First-principles data

non-crystalline In-Ga oxide of metal composition In:Ga = 2:1, O atom (bonded to 4 In; 3.84 Å from the defect) at interstitial H (charge -1; as H on metal; nearest metals In at 1.9 Å, In at 1.9 Å, Ga at 2.6 Å, In at 3.2 Å and Ga at 3.3 Å) by LAK on r2SCAN geometries (remark: such values missed their lab check; a learned potential made the glass; usually not the lowest form at this charge; includes a lasting rearrangement of the glass) -> quadrupole coupling C_Q of ¹⁷O 1.88 MHz
shorted ZrO2 FeCAP (Pca21 phase, (001) orientation) with RhAl(110) on both sides, 8 cation layers thick, CsCl-type RhAl strained to match the film, abrupt interfaces, single domain, polarization referenced to cubic fluorite by LDA on r2SCAN+rVV10 geometries (remark: not checked against measurements) -> out-of-plane electric field in the film (negative if it opposes the polarization) 2.8 MV/cm
amorphous InGaZnO4 of low density (5.53 g/cm³), Ga atom (bonded to 5 O; to 4 O without the defect; 3.55 Å from the defect) at an O vacancy holding one H (charge -1; as H on metal; the missing O was bonded to 3 In and 1 Zn; nearest metals Zn at 2.1 Å, In at 2.3 Å, In at 2.5 Å, In at 2.5 Å and In at 2.8 Å) by LAK on r2SCAN geometries (remark: such values missed their lab check; a learned potential made the glass; it may ionize in a larger cell; metals trap two of the electrons, and in HSE06 such forms are almost never as stable as charge +1) -> quadrupole coupling C_Q of ⁷¹Ga -5.4 MHz
hydroxylated α-Al2O3(0001), with 15.3 bridging OH per nm², band of the antisymmetric Al-O stretch of OH bonded to two Al (one mode per cell) at the reacting site after the step O-H* + O-HfCl3* → (O)2HfCl2* + HCl (earlier: HfCl4 binds at O-H and loses Cl as HCl), 1.4 nm² cell by rev-vdW-DF2 (remark: the product may have lower forms) -> mean length of the stretching bonds 1.845 Å
β-Ga2O3 (space group C2/m, #12), defect pair of a Li interstitial and a Zn atom occupying a Ga lattice site, charge +2, spin 1, on the Ga site with 4 O at a mean 1.84 Å, about Cs symmetry by DD-PBE0 on HSE06 geometries -> net spin on all the Ga atoms -0.04 electrons, net spin on all the Li atoms 0.01 electrons, net spin on all the O atoms 2.04 electrons, net spin on all the Zn atoms 0.00 electrons
α-cristobalite SiO2(101) with 4.9 single silanols per nm², band of the Si-O stretch of OH bonded to Si and Zr (one mode per cell) at the reacting site after the step Zr-O-H* + Hf(NMe2)4 → Zr-O-Hf(NMe2)3* + HNMe2 (earlier: ZrCl4 binds at O-H and loses Cl as HCl, then H2O replaces the grafted group's Cl with OH, releasing HCl (three times)), 1.6 nm² cell by rev-vdW-DF2 (remark: the product may have lower forms) -> mean length of the stretching bonds 1.677 Å
non-crystalline Ga-Zn oxide of metal composition Ga:Zn = 1:5, Ga atom (bonded to 4 O; 3.80 Å from the defect) at an O vacancy holding one H (charge +1; as H on metal; the missing O was bonded to 1 Ga and 2 Zn; nearest metals Zn at 1.7 Å, Zn at 1.8 Å, Ga at 2.9 Å, Zn at 3.0 Å and Zn at 3.5 Å) by HSE06 on r2SCAN geometries (remark: such values missed their lab check; a learned potential made the glass) -> quadrupole coupling C_Q of ⁷¹Ga 23.3 MHz
hexagonal La2O3 (space group P-3m1, #164), Cr atom occupying a La lattice site, charge -2, spin 5/2, about C1 symmetry, nucleus: La with 7 O at 2.35 to 2.95 Å, 3.37 Å from the atom with the most spin, mean of 2 alike by HSE06 (remark: hardly checked against measurements for such a metal; this charge is never the stable one; the ground state is unsure; the isotropic part lacks core polarization) -> principal ¹³⁹La hyperfine value (smallest in size) 1.23 MHz, principal ¹³⁹La hyperfine value (middle in size) 1.38 MHz, principal ¹³⁹La hyperfine value (largest in size) 3.50 MHz
HfO2 (space group Pca2_1, #29), defect pair of the O vacancy and a Zr atom occupying a Hf lattice site, charge +1, spin 1/2, on the O site with 3 Hf at a mean 2.10 Å, about C1 symmetry, nucleus: Zr with 6 O at 2.11 to 2.21 Å, part of the defect and with the most spin by r2SCAN on HSE06 geometries (remark: the electron may be partly the host's own) -> quadrupole coupling eQVzz/h of ⁹¹Zr -57.6 MHz, net spin on the atom (in its Voronoi cell) 0.280 electrons
the first transition state in the aqueous cleavage of the Si-O bond of Si(OH)3-OSO2OH (a cluster model of SiO2 in sulfuric acid) by H2PO4⁻, 3 further explicit waters, etchant at 1 mol/L, associative path; at this point: Si-O forms by B3LYP-D4/C-PCM -> Si-O distance (bond to the leaving group) 1.700 Å, magnitude of the imaginary frequency 100 cm-1, Si-O distance (forming bond) 2.436 Å, angle between the forming bond and the bond to the leaving group 175 degrees
Si3N4 with an overlayer of SiO2, Si dangling bond (backed by three N) with Sb in place of the Si (charge -2; 6.5 Å into the amorphous Si3N4 from the interface; nearest its centre are Sb at 0.0 Å, N at 2.1 Å and N at 2.2 Å) in a stack by PBEsol on HSE06 geometries (remark: atoms' shifts narrowly missed their lab check; one small model of the interface; the defect has rebonded away from its first site) -> initial-state N 1s binding-energy shift caused by the defect (one atom 3.6 Å from the defect's centre, the lower in value of 2 sorts there) -2.41 eV, initial-state N 1s binding-energy shift caused by the defect (one atom 3.6 Å from the defect's centre, the higher in value of 2 sorts there) -0.96 eV, initial-state Si 2p binding-energy shift caused by the defect (one atom 3.8 Å from the defect's centre) -1.50 eV
reaction Ru(CH2CHCHCH2)(PhEt)* → Ru(CH2CHCHCH)(PhEt)* + H* on Ru(0001) precovered with 3.8 NH per nm², 1.59 nm² cell, PhEt: ethylbenzene by harmonic transition-state theory on rev-vdW-DF2 (remark: this method missed its lab check on clean surfaces' barriers; a bond is so stretched that an adsorbate may be little more than its pieces; may be too fast, as any rise to the separated fragments isn't counted) -> log10 of the forward rate constant in s⁻¹ (200 °C) 7.8, log10 of the forward rate constant in s⁻¹ (300 °C) 8.6, log10 of the forward rate constant in s⁻¹ (400 °C) 9.2
Co-for-Si substitution at the Σ5 (210)[001] STGB of fluorite NiSi2, A = 1.30 nm² per solute by PBEsol (remark: not checked against measurements) -> segregation energy from a substitutional site in bulk NiSi2 (negative if bound) (most stable site) -0.47 eV
CHNH2* → CHNH* + H* on the Si-terminated Mo5Si3(110) surface by RPBE//rev-vdW-DF2 (remark: not checked against measurements) -> reaction energy (each species adsorbed separately) -0.25 eV
W(110) (clean surface), ordered monolayer of the thiol C18H38S (R-SH → RS* + ½ H2, R = octadecyl), 1-molecule cell, 4.72 molecules/nm² by optB88-vdW on rev-vdW-DF2 geometries (remark: not checked against measurements) -> reaction energy per molecule (from the uncoated surface and the gas, negative if favourable) -4.37 eV
PbZrO3 (space group Pbam), interstitial Na, in the growth that favours it most, with chemical potentials relative to the elements of -1.56 eV for Na by r2SCAN with HSE06 band edges (remark: a lower state may be missing; not checked against measurements) -> formation energy with Fermi level at valence band top (charge +1) -0.35 eV, formation energy with Fermi level in mid gap 1.57 eV
W(001)/o-Hf0.5Zr0.5O2/W(001) capacitor with an excess of 6.0 O/nm², W atom (bonded to 2 O at 2.08 to 2.09 Å and 7 W at 2.66 to 3.47 Å; 2.8 Å from the defect's centre; in the electrode's outer plane that the polarization points towards) at F on O's site (2.4 Å into the orthorhombic Hf0.5Zr0.5O2 from the electrode's outer plane that the polarization points towards) in a stack by r2SCAN ΔSCF (remark: atoms' shifts narrowly missed their lab check; one small model of the interface; the stack has a lower, rebuilt form) -> core-level W 4f7/2 binding energy (from the Fermi level, calibrated to one measured line) 31.44 eV, core-level W 4f binding-energy shift (relative to the mean line inside the electrode without the defect) 0.46 eV
zinc-blende GaAs, defect pair of the As vacancy and a Be atom occupying a Ga lattice site, charge 0, Cs symmetry, atom: the defect's Be, with 3 As as neighbours by r2SCAN -> single-atom (Einstein) wavenumber (stiffest axis, with all other atoms held) 541 cm-1, single-atom (Einstein) wavenumber (middle axis, with all other atoms held) 540 cm-1, single-atom (Einstein) wavenumber (softest axis, with all other atoms held) 291 cm-1
reaction Sc(N(CH3)2)3(g) + SiH4(g) → ScSi(s) + CH3NCH2(g) + 2 HCN(g) + 7/2 H2(g) + 2 CH4(g) by r2SCAN+rVV10//rev-vdW-DF2 (remark: this method missed its lab check, putting depositions too far uphill) -> electronic reaction energy 3.18 eV, reaction free energy with each gas at 1 bar (200 °C) -1.60 eV, reaction free energy with each gas at 1 bar (300 °C) -2.46 eV, reaction free energy with each gas at 1 bar (400 °C) -3.31 eV
non-crystalline Ga-Zn oxide of metal composition Ga:Zn = 2:1, O atom (neighbours Ga at 1.85 Å (which has 5 O), Ga at 1.86 Å (5 O), Zn at 1.87 Å (4 O)), defect-free, melt-quenched sample 2, broadened by 1 eV, energy scale aligned to the experimental peak of ZnO by r2SCAN with a full core hole (remark: not checked against measurements; a learned potential made the glass) -> peak cross-section of the O K-edge absorption (1st of 3 peaks) 1.23 Mb, peak cross-section of the O K-edge absorption (2nd of 3 peaks) 0.66 Mb, peak cross-section of the O K-edge absorption (3rd of 3 peaks) 0.42 Mb
Cl2 adsorbed on bare AlN(10-10), coverage 1.08 per nm², intact by rev-vdW-DF2//r2SCAN+rVV10 (remark: not checked against measurements; at best metastable, as a reacted form is lower in r2SCAN+rVV10) -> adsorption energy (negative if bound) -1.22 eV
reaction AlI3* → AlI2* + I* on Al-terminated θ-CuAl2(001) precovered with 2.2 dmap per nm², 1.83 nm² cell, dmap: 1-dimethylamino-2-propoxide by harmonic transition-state theory on RPBE//rev-vdW-DF2 (remark: the surface itself rearranges; any barrier to entering the layer is left out; may be too fast, as any rise to the separated fragments isn't counted) -> log10 of the reaction probability per collision from the gas (300 °C, if the layer doesn't block it) -3.9
non-crystalline In-Ga oxide of metal composition In:Ga = 1:2, O atom (bonded to 1 In and 2 Ga; 3.60 Å from the defect) at an O vacancy holding one H (charge -1; as H on metal; the missing O was bonded to 1 In and 2 Ga; nearest metals Ga at 1.5 Å, In at 1.6 Å, Ga at 2.3 Å, Ga at 3.3 Å and In at 3.4 Å) by LAK on r2SCAN geometries (remark: such values missed their lab check; a learned potential made the glass; metals trap two of the electrons, and in HSE06 such forms are almost never as stable as charge +1) -> quadrupole coupling C_Q of ¹⁷O 5.12 MHz
α-SnO, defect pair of the O vacancy and a Na atom occupying a Sn lattice site, charge +1, atom: Na with 3 O at 2.27 to 2.31 Å, part of the defect by r2SCAN ΔSCF (remark: such values missed their lab check, which had only other elements) -> core-level Na 1s binding-energy shift (relative to Na on Sn's site at charge -1) 0.76 eV, initial-state part of the Na 1s shift (relative to Na on Sn's site at charge -1) 0.87 eV, final-state (screening) part of the Na 1s shift (relative to Na on Sn's site at charge -1) -0.11 eV
the reaction SiHCl3* → SiCl3* + H* on Si-terminated CoSi2(111) precovered with 4.0 (Cp) per nm², 1.49 nm² cell by harmonic transition-state theory on r2SCAN+rVV10//rev-vdW-DF2 (remark: the same calculation in rev-vdW-DF2 missed its lab check on clean surfaces' barriers; the layer has a lower arrangement that the search missed; the barrier may be too low, as DFT didn't follow the whole path; may be too fast, as any rise to the separated fragments isn't counted) -> log10 of the forward rate constant in s⁻¹ (200 °C) -4.4, log10 of the forward rate constant in s⁻¹ (300 °C) -1.4, log10 of the forward rate constant in s⁻¹ (400 °C) 0.7, log10 of the reaction probability per collision from the gas (300 °C, if the layer doesn't block it) -13.7
bare Ni(111), surface Ni atom (bonded to 9 Ni, and to N of the adsorbate; 0.1 Å above the adsorbate-free surface's top heavy atom; one of 4 alike) beside the adsorbed product of the step N2H4 → NH2* + NH2* (N2H4 dissociates at its N-N bond), coverage 1.20 per nm² by r2SCAN ΔSCF on r2SCAN+rVV10 geometries (remark: the product may have lower forms; about the mean of a spin-split line) -> core-level Ni 2p3/2 binding-energy shift (relative to the substrate's own line) 0.11 eV, initial-state part of the Ni 2p3/2 shift (relative to the substrate's own line) -0.17 eV, final-state (screening) part of the Ni 2p3/2 shift (relative to the substrate's own line) 0.28 eV
reaction COH* → OH* + C* on Al/Cu-terminated η2-CuAl(001) (axes b < c < a) by r2SCAN+rVV10//rev-vdW-DF2 (remark: not checked against measurements) -> reaction energy (each species adsorbed separately) -1.52 eV
gas-phase reaction IrI4 → IrI3 + I by a collision-limit estimate on CCSD(T)//PBE0-D3(BJ) (remark: not checked against measurements; a ground state's spin is unsure; the program warned about an electronic state) -> log10 of an upper bound on the high-pressure rate constant in s⁻¹ (200 °C) -0.9, log10 of an upper bound on the high-pressure rate constant in s⁻¹ (300 °C) 2.2, log10 of an upper bound on the high-pressure rate constant in s⁻¹ (400 °C) 4.4
SiH2I2* → SiHI2* + H* on Si-terminated PtSi(011) (b < a < c) with 10.1 F nm⁻² preadsorbed, slab cell with a surface area of 1.58 nm² by harmonic transition-state theory on r2SCAN+rVV10//rev-vdW-DF2 (remark: the same calculation in rev-vdW-DF2 missed its lab check on clean surfaces' barriers; the surface itself rearranges; the layer rearranges into a lower form than its reference; an adsorbed state may be short-lived; it may split as it lands; the layer has a lower arrangement that the search missed; counts from the reactant's rearranged layer; the top may be too high, as its layer is in a higher form than the reactant's; may include a further rebuilding of the surface) -> log10 of the forward rate constant in s⁻¹ (200 °C) 9.6, log10 of the forward rate constant in s⁻¹ (300 °C) 10.0, log10 of the forward rate constant in s⁻¹ (400 °C) 10.2
Zr substituting for Ni at the Σ5 (310)[001] symmetric tilt grain boundary in CsCl-type NiAl, one Zr atom per 0.52 nm² of boundary, pulled along its normal at 0 K with the lateral lattice held, 112-site bicrystal 5.7 Å across at its narrowest with boundaries 13 Å apart, strain counted from the clean bicrystal's length, tension positive by PBEsol -> normal stress (at 15.75% strain) 18.6 GPa, normal stress (at 16.5% strain) 14.3 GPa, normal stress (at 21% strain) 13.4 GPa, normal stress (at 24% strain) 14.1 GPa
wurtzite GaN, defect pair of the N vacancy and a Mn atom occupying a Ga lattice site, charge 0, spin 5/2, about Cs symmetry, nucleus: Ga with 4 N at 1.91 to 1.95 Å, 3.16 Å from the atom with the most spin by HSE06 (remark: the isotropic part lacks core polarization) -> isotropic ⁶⁹Ga hyperfine coupling a 10.1 MHz, axial ⁶⁹Ga hyperfine coupling b (A∥ = a + 2b) 0.65 MHz
the reaction Rh(acac)(cod)* → Rh(acac)* + cod* on Rh(111) precovered with 0.6 acac per nm², 1.57 nm² cell, acac: acetylacetonate, cod: 1,5-cyclooctadiene by rev-vdW-DF2 (remark: this method missed its lab check on clean surfaces' barriers; DFT didn't follow the whole path) -> activation barrier from the adsorbed reactant 1.85 eV, energy of the transition state relative to the gas-phase reactant -0.80 eV